We ran r²SCAN+rVV10 on the reaction O-Ta(NMe2)4* + OH → O-Ta(NMe2)3(OH)* + NMe2 (ligand's substitution by a radical; following O-H* + Ta(NMe2)5 → O-Ta(NMe2)4* + HNMe2; the grafted Ta is bonded to one O of the surface) on low-cristobalite SiO₂(101) with 4.9 single silanol groups per square nanometre (surface cell area 1.63 nm²) (remark: not checked against measurements; a lower path may exist; the saddle may be that of another motion) and found that its ΔE‡ measured from the infinitely separated reactants is -1.87 eV and its reverse barrier height with respect to an intermediate is 0.29 eV.